Computed values

RbMgSbI6 (space group P312) by AM05 → formation energy -0.9 eV/atom